{"compound": "β-Si₃N₄(0001) with mixed OH/NH termination (6.0 and 6.0 groups per nm², respectively)", "system": "reaction O-H* + Ru(acac)2(CO)2 → O-Ru(acac)(CO)2* + Hacac (Ru(acac)2(CO)2 = bis(acetylacetonato)dicarbonylruthenium), 1.50 nm² periodic slab, gas held at 10 Pa", "method": "transition-state theory on r2SCAN+rVV10", "remark": "not checked against measurements; the slab has a lower form", "Arrhenius activation energy of desorption of the gaseous product (250 °C) [eV]": 0.96, "log10 of the prefactor of desorption of the gaseous product in s⁻¹ (250 °C)": 19.5, "log10 of the rate constant of desorption of the gaseous product in s⁻¹ (250 °C)": 10.2}
{"compound": "amorphous Al₂O₃ film surface with an areal OH density of 7.2/nm²", "system": "reaction O-H* + AlMe3 → O-AlMe2* + CH4 (AlMe3 = trimethylaluminium), 1.11 nm² periodic slab, gas held at 10 Pa", "method": "transition-state theory on r2SCAN+rVV10", "remark": "not checked against measurements; one patch of a glass that a learned potential made; the slab has a lower form", "Arrhenius activation energy of desorption of the gaseous product (250 °C) [eV]": 0.09, "log10 of the prefactor of desorption of the gaseous product in s⁻¹ (250 °C)": 13.1, "log10 of the rate constant of desorption of the gaseous product in s⁻¹ (250 °C)": 12.2}
{"compound": "chlorinated monoclinic HfO₂(-111) slab with a terminal Cl density of 2.3 nm⁻² and a bridging Cl density of 6.9 nm⁻²", "system": "reaction Cl* + BuSH → SBu* + HCl (BuSH = butanethiol), 1.31 nm² periodic slab, gas held at 10 Pa", "method": "transition-state theory on r2SCAN+rVV10", "remark": "not checked against measurements; includes the strain of a crowded layer", "Arrhenius activation energy of desorption of the gaseous product (250 °C) [eV]": 0.30, "log10 of the prefactor of desorption of the gaseous product in s⁻¹ (250 °C)": 14.7, "log10 of the rate constant of desorption of the gaseous product in s⁻¹ (250 °C)": 11.9}
{"compound": "amorphous SiO2 with 4.1 OH per nm²", "system": "reaction O-H* + Ru(EtCp)2 → O-Ru(EtCp)* + EtCpH (Ru(EtCp)2 = bis(ethylcyclopentadienyl)ruthenium) at a full inhibitor layer of pivalic acid (bound by tBuCOOH + OH* → C5H9O2* + H2O; 2.8 per nm²), less one molecule per cell,, 1.45 nm² cell, gas at 10 Pa", "method": "transition-state theory on ωB97M-V//r2SCAN+rVV10", "remark": "not checked against measurements; one patch of a glass that a learned potential made; the separated products may be too high; the slab has a lower form; with estimated vibrations", "Arrhenius activation energy of desorption of the gaseous product (250 °C) [eV]": 1.09, "log10 of the rate constant of desorption of the gaseous product in s⁻¹ (250 °C)": 7.2}
{"compound": "amorphous TiO₂ film surface with an areal OH density of 4.1/nm²", "system": "reaction OH* + Hacac → acac* + H2O (Hacac = acetylacetone (enol)), 1.46 nm² periodic slab, gas held at 10 Pa", "method": "transition-state theory on optB88-vdW//r2SCAN+rVV10", "remark": "not checked against measurements; one patch of a glass that a learned potential made; with estimated vibrations", "Arrhenius activation energy of desorption of the gaseous product (250 °C) [eV]": 1.04, "log10 of the rate constant of desorption of the gaseous product in s⁻¹ (250 °C)": 6.3}
{"compound": "amorphous Ta₂O₅ film surface with an areal OH density of 4.7/nm²", "system": "reaction O-H* + HfCp(NMe2)3 → O-Hf(C5H5)(NMe2)2* + HNMe2 (HfCp(NMe2)3 = (cyclopentadienyl)tris(dimethylamido)hafnium), 1.27 nm² periodic slab, gas held at 10 Pa", "method": "transition-state theory on HSE06-D3(BJ)//r2SCAN+rVV10", "remark": "not checked against measurements; an upper limit; one patch of a glass that a learned potential made; the slab has a lower form", "Arrhenius activation energy of desorption of the gaseous product (250 °C) [eV]": 0.74, "log10 of the rate constant of desorption of the gaseous product in s⁻¹ (250 °C)": 11.7}